DFT results

Calculations on bis(cyclopentadienyl)ruthenium adsorbed on amorphous SiO$_2$ with 4.1×10¹⁴ OH/cm² (supercell area of 1.45 nm²) with transition-state theory on r2SCAN+rVV10 (remark: not checked against measurements; one patch of a glass that a learned potential made; the slab has a lower form) yield an Arrhenius activation energy of molecular desorption at 250 °C of 0.91 eV, a log₁₀ of the Arrhenius prefactor for desorption of the intact molecule, in s⁻¹, at 250 °C of 16.6, a log10(k$_{des}$/s⁻¹) for molecular desorption at 150 °C of 5.7, a log10(k$_{des}$/s⁻¹) for molecular desorption at 250 °C of 7.8, a log10(k$_{des}$/s⁻¹) for molecular desorption at 350 °C of 9.2 and a log10(k$_{des}$/s⁻¹) for molecular desorption at 450 °C of 10.2.